Calculated properties

Q: What does r2SCAN, from the optical spectrum give for Zn17Na2 (R-3m, rhombohedral)?
A: The plasma frequency of the conduction electrons is 5.24 eV.

Task: estimate the DFT-r2SCAN result for K8TaMo7O24 (Pm-3m).
Answer: ρ 5.31 g/cm3, formation energy with respect to competing phases 9 meV atom⁻¹, cohesive energy of the solid 5.37 eV/atom and DOS at EF 0.23 per eV per atom